Computed values

manganese at the Σ11 (113)[11̄0] symmetric tilt boundary of body-centered cubic Mo, solute concentration at the boundary of 1 atom/0.99 nm² | GGA-PBEsol (remark: the same calculation in r2SCAN missed its lab check) | ΔE_seg for the most stable segregation site, bulk Mo substitutional reference (negative = attractive) -1.17 eV